HISS run on FeAlGe [P4/nmm], (001) slab, 16.4 Å slab finished: vacuum work function = 3.9 eV
r²SCAN run on Pu2Pd2In [P4/mbm], (100) slab, 7.4 Å slab (remark: not the ground state) finished: vacuum work function = 3.0 eV
r²SCAN run on GdCu2In, (110) film, about 9 Å thick, with Ti for the outermost Gd finished: vacuum work function = 4.3 eV
HSE06 run on Ta5WRu4 [P4/mmm], (110) slab, 9.0 Å slab finished: vacuum work function = 4.7 eV
BLYP run on Mg2Sc2Ag3 [R-3m], (0001) slab, 14.2 Å slab finished: vacuum work function = 2.8 eV
HSE06 run on Ti3FeIr2 [P4/mmm], (101) slab, 8.4 Å slab finished: vacuum work function = 3.5 eV
PBEsol run on SrIrZn2 [R-3m], (11-20) slab, 10.7 Å slab finished: vacuum work function = 3.7 eV
LDA run on BaPdZn2 [Cmcm], (001) surface, 15.1 Å film finished: vacuum work function = 3.7 eV
BLYP run on Cu2P [Fm-3m], (111) surface, 15.6 Å film finished: vacuum work function = 4.6 eV
BEEF-vdW run on ScTe2 [Immm], (001) slab, 13.5 Å slab finished: vacuum work function = 5.3 eV
GAM run on Ca3RhCu [Pmmn], (001) slab, 6.5 Å slab finished: vacuum work function = 3.1 eV
HSE06 run on TiMo2NbC4 [C2/m], (010) slab, 7.7 Å slab finished: vacuum work function = 3.9 eV
HSE06 run on TaNb4 [I4/m], (001) slab, 9.8 Å slab finished: vacuum work function = 3.5 eV
PBEsol run on FeRh2Al3 [P4/mmm], (110) slab, 8.3 Å slab finished: vacuum work function = 4.9 eV
r²SCAN run on Y2ZrRh3 [P-3m1], (10-10) slab, 8.2 Å slab finished: vacuum work function = 2.9 eV
r²SCAN run on La2Ni3Si2 [C2/m], (001) slab, 11.9 Å slab finished: vacuum work function = 3.7 eV